Calculated properties

| formula | system | functional | result |
|---|---|---|---|
| atomic Cl adsorbed on bare CoSi2(111), ending in a Si-Co-Si trilayer | coverage 0.91 per nm² | rev-vdW-DF2 | shortest Cl_ads–Si_surf bond distance 2.20 angstrom |
| atomic Cl adsorbed on Si-terminated tetragonal MoSi2(112) precovered with 3.2 Cl per nm² | 1.24 nm² cell | rev-vdW-DF2 | smallest bond length between Cl of the adsorbate and Si of the surface 2.09 angstrom |